Within r²SCAN+D3(BJ), a 2D sheet of rhombohedral antimony telluride (R-3m) (2-layer slab) is found to have a conduction band minimum below the vacuum level of 4.2 eV.
Within DFT-LDA, the (010) surface of marcasite-type FeP2 (Pnnm) (11.2 Å film) (remark: doubtful) is found to have a conduction band minimum below the vacuum level of 5.4 eV.
H(i)^0 in niobium titanium oxide (NbTi3O8) (Cmmm) (24-atom host supercell, chemical potentials taken from the elemental phases) was studied in optB88-vdW (remark: doubtful: it includes the strain energy of another functional's geometry), where its defect formation enthalpy ΔHf equals 0.7 eV.
Within DFT (PBEsol), B3CCr3V (010) (Amm2) (d_slab = 7.3 Å) (remark: doubtful) is found to have a density of electronic states g(E) within roughly 0.2 eV on either side of the Fermi level of 0.821 states/eV per atom.
A neutral O interstitial in AlB2-type TiB2 (P6/mmm) (24-atom cell, Ti-rich) was studied in DFT-LDA (remark: doubtful: it includes the strain energy of another functional's geometry), where its defect formation enthalpy ΔHf equals 1.3 eV.
Within r2SCAN meta-GGA, cesium lithium indium chloride (Cs2LiInCl6) (R-3m) is found to have an enthalpy of formation of -2.0 eV atom⁻¹.
Within DFT (PBE), C4SiSn3 (P-43m) is found to have a crystallographic density Dx of 6.110 g/cm3, an average nearest-neighbor distance ⟨dNN⟩ of 2.035 Å, an a-axis lattice constant of 4.898 Å, an average distance between Si and its 4 nearest neighbours of 1.944 Å and an average distance between Sn and its 4 nearest neighbours of 2.186 Å.
AuCuSn2 (P-3m1) was studied in PET-MAD-S 1.6 (machine-learned potential), where its compression modulus equals 82 GPa.
Within r2SCAN meta-GGA, a (110) slab of molybdenum (Mo) (d_slab = 15.5 Å) is found to have a density of electronic states g(E) within roughly 0.2 eV on either side of the Fermi level of 0.688 states/eV per atom.
Within PET-OMAD-S (machine-learned potential), vanadium tungsten silicide (VWSi4) (C2/m) is found to have a lowest zone-centre optic mode frequency (negative when imaginary) of 194.4 1/cm.
V(Fe)^0 in iron palladium silicide (FePdSi4) (R-3m) (24-atom host supercell, chemical potentials taken from the elemental phases) was studied in AM05 (remark: doubtful: it includes the strain energy of another functional's geometry), where its defect formation enthalpy ΔHf equals 2.1 eV.
Ge(Sn)^0 (site 2 of 2) in GeO8Sn3 (P2/m) (24-atom host supercell, chemical potentials taken from the elemental phases) was studied in DFT (PBEsol) (remark: doubtful), where its defect formation enthalpy ΔHf equals 0.3 eV.
Within DFT (PBE), H(i)^0 in hafnium zirconium nitride (HfZrN2) (P-1) (32-atom supercell) is found to have a density of electronic states g(E) within roughly 0.4 eV on either side of the Fermi level of 0.312 states/eV per atom.
Within r2SCAN meta-GGA, B1 yttrium monosulfide (001) (d_slab = 10.9 Å) is found to have an average nearest-neighbor distance ⟨dNN⟩ of 2.741 Å, a height difference between the highest and lowest nuclei in the film of 8.761 Å and a separation of the closest pair of atoms of 2.699 Å.
Within DFT (PBEsol), a (100) slab of platinum palladium silicide (PtPdSi2) (Pmn2_1) (d_slab = 7.1 Å) is found to have a surface energy per unit area of 1.7 J/m^2.
Nb6O3Si2C (C2) was studied in r2SCAN meta-GGA, where its cell volume per atom equals 13 Å^3/atom.
AsGa5NP3 (Imm2) was studied in r²SCAN0, where its theoretical min. direct gap equals 2.142 eV.
As(Se) in HfSeTe (P3m1) (1 out of 9) was studied in MACE-MPA-0 (machine-learned potential) (remark: doubtful: it includes the strain energy of another functional's geometry), where its substitution energy equals 1.6 eV.
Within PET-MAD-S 1.6 (machine-learned potential), C2SiW (P6_3mc) is found to have an enthalpy of formation of 0.2 eV atom⁻¹.
A 2D sheet of bismuth telluride (Bi2Te3) (R-3m) (1-layer) was studied in r²SCAN+rVV10, where its conduction band minimum below the vacuum level equals 4.3 eV. Experimentally, Bi2Te3 (R-3m) has an electron affinity of 5.2 eV.
Within PBE+D3(BJ), barium strontium silicide (BaSrSi4) (I-4m2) (remark: doubtful: it includes the strain energy of another functional's geometry) is found to have an enthalpy of formation of -0.4 eV atom⁻¹.
C3NTa2V2 (Fmm2) was studied in MACE-MPA-0 (machine-learned potential), where its VRH shear modulus G equals 104.5 GPa, its Young's modulus E in the Hill approximation equals 280.0 GPa, its Γ-point frequency of the computational cell's topmost phonon branch equals 595.7 1/cm, its ΔE_mix vs. Pmm2 TaVN2 and Pmm2 TaVC2 equals 28.76 meV atom⁻¹, its Poisson's ratio (Voigt–Reuss–Hill average) equals 0.340 and its polycrystalline P-wave velocity equals 6.466 km/s.
Within r2SCAN meta-GGA, gamma-yttrium disilicate (010) (P2_1/c) (d_slab = 16.2 Å) is found to have an IP of 6.7 eV.
Al2AsGa2P3 (11-20) (R3m) (d_slab = 3.9 Å) was studied in DFT (PBE), where its IP equals 5.7 eV.